Calculated properties

According to r2SCAN+rVV10, CaAl2Se4 [I-4] has a K0 of 31 GPa.
According to r2SCAN, Ge2 Ir2 Os1 Ti2 [#216] has a formation energy from the elements of -0.71 eV per atom.
At the HSE06 level, Sr2Bi3O6 [Imm2] shows a net magnetic moment μ of 0.00 μB per atom.
At the r2SCAN+rVV10 level, NiPdTe2Se2 [Pm] shows a mass density of 7.60 g/cm³, a decomposition energy (negative if stable) of 41 meV atom⁻¹, an E_coh per atom of 3.60 eV per atom and a D(EF) of 0.42 per eV per atom.
According to r2SCANh, C41 Si39 [#5] has a net magnetic moment μ of 0.00 μB per atom.
According to r2SCAN, O1 Si1 Y1 (101̄4) [#166] has a r2SCAN molecular adsorption energy of NH₃ of -0.98 eV.
According to r2SCAN+rVV10, Ge1 I8 In2 [#12] has a shear elastic modulus of 6 GPa and an E of 15 GPa.
At the r2SCAN level, Ge1 Ni2 P1 Sr2 [#36] shows a cell volume per atom of 21.7 Å^3/atom.
According to r2SCAN, a (011) slab of kyanite (Al₂SiO₅) has a γ_surf of 1.47 J/m2.
According to r2SCAN, Ag3 Al2 Au6 Mg1 O6 (131) [#8] has a γ_surf of 0.88 J/m2.
At the r2SCAN level, Fe6 Ga1 (022̄7) [#166] shows a γ_surf of 2.32 J/m2.
At the r2SCAN+rVV10 level, a neutral missing tellurium atom in Bi2 Sr5 Te2 [#4] (Te-rich) shows an energy of formation of 4.52 eV.
According to HSE06 with spin-orbit coupling where it matters, over all directions, BeGeN2 [I-42d] has an average electron effective mass of 0.37 m₀.
According to r2SCAN+D4, As2 S1 Se2 (100) [#62] has an ionisation energy of 5.36 eV.
At the r2SCAN level, HfSnO3 [P21/c] shows a K0 of 65 GPa.
According to HSE06, B1 Cu1 F4 [#82] has a calculated band gap of 3.62 eV.